compound & case & functional & remark & ⁷¹Ga C_Q [MHz] & electric-field-gradient (EFG) asymmetry η \\
\hline
amorphous InGaZnO$_{4}$ & Ga atom (neighbours O at 1.80, 1.86 and 1.98 Å; H at 1.55 Å; nearest metal Zn at 2.77 Å; 1.55 Å from the defect) at an O vacancy holding one H (charge -1; as H on metal; the missing O was bonded to 2 Ga and 1 Zn; nearest metals Ga at 1.6 Å, Zn at 1.6 Å, Ga at 1.9 Å, Zn at 3.6 Å and Ga at 3.8 Å) & LAK on r2SCAN geometries & such values missed their lab check; a learned potential made the glass; metals trap two of the electrons, and in HSE06 such forms are almost never as stable as charge +1; includes a lasting rearrangement of the glass; the sign means little, as η is near 1 & 29.0 & 0.90 \\